Calculated properties

Calculations on HfNbAg2Ge4 (space group Imma, No. 74) with PET-OMat-S (machine-learned potential) yield a VRH shear modulus G of 44.73 GPa, an aggregate Young's modulus Y (VRH) of 117.9 GPa, a maximum zone-centre vibrational frequency of the computational cell of 214.8 1/cm, a HfAgGe2–NbAgGe2 mixing energy (P4/nmm endmembers as reference) of 6.932 meV atom⁻¹, a Hill-averaged Poisson ratio of 0.318 and a polycrystalline longitudinal elastic wave velocity vl of 4.274 km/s.

With MACE-MPA-0 (machine-learned potential), we obtain for NbCr6Sn3Ge3 (space group P3m1, No. 156) a VRH shear modulus G of 45.39 GPa, an aggregate Young's modulus Y (VRH) of 121.9 GPa, a maximum zone-centre vibrational frequency of the computational cell of 242.5 1/cm, a Hill-averaged Poisson ratio of 0.343, a polycrystalline longitudinal elastic wave velocity vl of 4.825 km/s and a transverse sound velocity vt of the polycrystalline aggregate of 2.361 km/s.

Calculations on Ca5ZnIn4 (space group P4/mmm, No. 123) with PET-OMat-S (machine-learned potential) (remark: doubtful: it relaxed to a cell whose proportions differ from the given one's by over 8%) yield a VRH shear modulus G of 17.82 GPa, an aggregate Young's modulus Y (VRH) of 45.19 GPa, a c11 of 50.19 GPa, a c12 of 12.42 GPa, a c13 of 33.54 GPa and a c33 of 46.78 GPa.

With PET-OMat-S (machine-learned potential), we obtain for MgScCu2 (space group P63/mmc, No. 194) a VRH shear modulus G of 28.27 GPa, an aggregate Young's modulus Y (VRH) of 75.59 GPa, a c11 of 112.2 GPa, a c12 of 62.37 GPa, a c13 of 50.96 GPa and a c33 of 143.4 GPa.

With DFT (PBEsol), we obtain for IrBiP (space group P21/c) a VRH shear modulus G of 82.96 GPa, an aggregate Young's modulus Y (VRH) of 208.9 GPa, a Hill-averaged Poisson ratio of 0.259, a polycrystalline longitudinal elastic wave velocity vl of 4.574 km/s, a transverse sound velocity vt of the polycrystalline aggregate of 2.608 km/s and a θD^el of 320.0 K.

Calculations on Mo12Co3Ir (space group Fm-3, No. 202) with PET-OMat-S (machine-learned potential) yield a VRH shear modulus G of 92.00 GPa, an aggregate Young's modulus Y (VRH) of 246.2 GPa, a maximum zone-centre vibrational frequency of the computational cell of 284.8 1/cm, a Mo3Ir–Mo3Co mixing energy (Pm-3n endmembers as reference) of -1.141 meV atom⁻¹, a Hill-averaged Poisson ratio of 0.338 and a polycrystalline longitudinal elastic wave velocity vl of 5.927 km/s.

With PET-OMat-S (machine-learned potential), we obtain for Sr2Ca2MgIn3 (space group R3m, No. 160) a VRH shear modulus G of 13.96 GPa, an aggregate Young's modulus Y (VRH) of 36.05 GPa, a maximum zone-centre vibrational frequency of the computational cell of 171.0 1/cm, a Sr4MgIn3–Ca4MgIn3 mixing energy (R-3m endmembers as reference) of 7.390 meV atom⁻¹, a Hill-averaged Poisson ratio of 0.291 and a polycrystalline longitudinal elastic wave velocity vl of 3.409 km/s.

Calculations on YSc2InN4 (space group P2/m, No. 10) with PET-OMat-S+D3(BJ) (machine-learned potential) yield a VRH shear modulus G of 118.2 GPa, an aggregate Young's modulus Y (VRH) of 292.0 GPa, a Hill-averaged Poisson ratio of 0.235, a polycrystalline longitudinal elastic wave velocity vl of 7.635 km/s, a transverse sound velocity vt of the polycrystalline aggregate of 4.492 km/s and a θD^el of 640.5 K.

Calculations on MgGa2Se4 (space group P-42m) with SevenNet-0 (machine-learned potential) yield a VRH shear modulus G of 18.54 GPa, an aggregate Young's modulus Y (VRH) of 47.60 GPa, a c11 of 58.31 GPa, a c12 of 34.64 GPa, a c13 of 26.49 GPa and a c33 of 44.20 GPa.

Calculations on Ba2SrCaO4 (space group P4/mmm, No. 123) with HSE06 hybrid DFT yield a VRH shear modulus G of 47.66 GPa, an aggregate Young's modulus Y (VRH) of 120.6 GPa, a Hill-averaged Poisson ratio of 0.265, a polycrystalline longitudinal elastic wave velocity vl of 5.359 km/s, a transverse sound velocity vt of the polycrystalline aggregate of 3.030 km/s and a θD^el of 378.4 K.

Calculations on Ru3GaAl2 (space group Cmmm, No. 65) with SevenNet-0 (machine-learned potential) yield a VRH shear modulus G of 55.31 GPa, an aggregate Young's modulus Y (VRH) of 149.9 GPa, a Hill-averaged Poisson ratio of 0.355, a polycrystalline longitudinal elastic wave velocity vl of 5.349 km/s, a transverse sound velocity vt of the polycrystalline aggregate of 2.535 km/s and a θD^el of 354.6 K.

Calculations on Fe2PtPd (space group P4/mmm, No. 123) with PET-OMat-S (machine-learned potential) yield a VRH shear modulus G of 127.4 GPa, an aggregate Young's modulus Y (VRH) of 282.5 GPa, a c11 of 349.4 GPa, a c12 of -15.30 GPa, a c13 of 58.00 GPa and a c33 of 195.1 GPa.

With PET-OMat-S+D3(BJ) (machine-learned potential), we obtain for Cu4CoSn2S7 (space group C2) (remark: not the ground state) a VRH shear modulus G of 25.58 GPa, an aggregate Young's modulus Y (VRH) of 69.32 GPa, a maximum zone-centre vibrational frequency of the computational cell of 348.6 1/cm, a Hill-averaged Poisson ratio of 0.355, a polycrystalline longitudinal elastic wave velocity vl of 4.883 km/s and a transverse sound velocity vt of the polycrystalline aggregate of 2.315 km/s.

Calculations on NiAuAgIn2 (space group P3m1) with MACE-MPA-0 (machine-learned potential) yield a VRH shear modulus G of 20.34 GPa, an aggregate Young's modulus Y (VRH) of 56.03 GPa, a c11 of 105.1 GPa, a c12 of 71.96 GPa, a c13 of 49.30 GPa and a c33 of 132.9 GPa.

Calculations on LaAlS3 (space group R-3c) with r2SCAN meta-GGA (remark: doubtful: the cell is unstable against strain in DFT) yield a VRH shear modulus G of 24.66 GPa, an aggregate Young's modulus Y (VRH) of 67.65 GPa, a c11 of 138.4 GPa, a c12 of 85.14 GPa, a c13 of 54.00 GPa and a c33 of 132.6 GPa.

With MACE-MPA-0 (machine-learned potential), we obtain for VIrRh4 (space group Cmmm) a VRH shear modulus G of 149.7 GPa, an aggregate Young's modulus Y (VRH) of 381.2 GPa, a Hill-averaged Poisson ratio of 0.274, a polycrystalline longitudinal elastic wave velocity vl of 6.098 km/s, a transverse sound velocity vt of the polycrystalline aggregate of 3.404 km/s and a θD^el of 467.8 K.

With PET-OMat-S+D3(BJ) (machine-learned potential), we obtain for CdMg2HgS3Se (space group Amm2) a VRH shear modulus G of 15.38 GPa, an aggregate Young's modulus Y (VRH) of 42.23 GPa, a maximum zone-centre vibrational frequency of the computational cell of 349.1 1/cm, a CdHg3S3Se–CdMg3S3Se mixing energy (Amm2 endmembers as reference) of 7.720 meV atom⁻¹, a Hill-averaged Poisson ratio of 0.373 and a polycrystalline longitudinal elastic wave velocity vl of 4.103 km/s.

Calculations on Ta6Mo5Co (space group Immm, No. 71) with EAM (force field) yield a VRH shear modulus G of 75.61 GPa, an aggregate Young's modulus Y (VRH) of 201.4 GPa, a Hill-averaged Poisson ratio of 0.332, a polycrystalline longitudinal elastic wave velocity vl of 4.692 km/s, a transverse sound velocity vt of the polycrystalline aggregate of 2.353 km/s and a θD^el of 308.9 K.

Calculations on Ta5MoC5 (space group P1, No. 1) with PET-MAD-S 1.6 (machine-learned potential) yield a VRH shear modulus G of 107.1 GPa, an aggregate Young's modulus Y (VRH) of 273.8 GPa, a maximum zone-centre vibrational frequency of the computational cell of 653.0 1/cm, a Mo6C5–Ta6C5 mixing energy (C2/m endmembers as reference) of 5.758 meV atom⁻¹, a Hill-averaged Poisson ratio of 0.278 and a polycrystalline longitudinal elastic wave velocity vl of 5.074 km/s.

With r2SCAN meta-GGA, we obtain for K2ScSbTe4 (space group P2/m, No. 10) a VRH shear modulus G of 19.30 GPa, an aggregate Young's modulus Y (VRH) of 47.97 GPa, a Hill-averaged Poisson ratio of 0.243, a polycrystalline longitudinal elastic wave velocity vl of 3.528 km/s, a transverse sound velocity vt of the polycrystalline aggregate of 2.055 km/s and a θD^el of 208.9 K.

Calculations on RbLuO2 (space group P63/mmc, No. 194) with DFT (PBEsol) yield a VRH shear modulus G of 54.16 GPa, an aggregate Young's modulus Y (VRH) of 135.9 GPa, a c11 of 202.5 GPa, a c12 of 56.24 GPa and a c13 of 36.41 GPa.

Calculations on TlLaCu2Cl6 (space group R-3, No. 148) with PET-MAD-S 1.6 (machine-learned potential) yield a VRH shear modulus G of 2.37 GPa, an aggregate Young's modulus Y (VRH) of 6.83 GPa, a maximum zone-centre vibrational frequency of the computational cell of 285.9 1/cm, a Hill-averaged Poisson ratio of 0.441, a polycrystalline longitudinal elastic wave velocity vl of 2.459 km/s and a transverse sound velocity vt of the polycrystalline aggregate of 0.801 km/s.

With MACE-MPA-0+D3(BJ) (machine-learned potential), we obtain for Mg2SeCl2 (space group P-3m1, No. 164) a VRH shear modulus G of 23.87 GPa, an aggregate Young's modulus Y (VRH) of 56.37 GPa, a c11 of 88.86 GPa, a c12 of 23.87 GPa, a c13 of 7.05 GPa and a c33 of 38.83 GPa.

Calculations on In4AlN3P2 (space group R3m, No. 160) with PET-OMat-S (machine-learned potential) yield a VRH shear modulus G of 31.86 GPa, an aggregate Young's modulus Y (VRH) of 85.24 GPa, a c11 of 119.7 GPa, a c12 of 68.42 GPa, a c13 of 58.61 GPa and a c33 of 187.9 GPa.